- bulk SiGe (F-43m) in which 3.7% of the germanium sites are occupied by antimony (impurity density 8.7×10²⁰ cm⁻³), periodically doped ordered alloy, neutral impurities, r2SCAN cell parameters from before doping, excluding SOC: HSE06 on r²SCAN geometries (remark: this method missed its lab check) theoretical electron-induced band gap change in the pristine host (jellium model, equal carrier density) -0.036 eV, optical effective mass for the same electron doping modelled by a uniform neutralising background instead of dopants 0.361 m0, Drude plasma frequency of the pristine host with the same electron concentration and a uniform compensating background 1.82 eV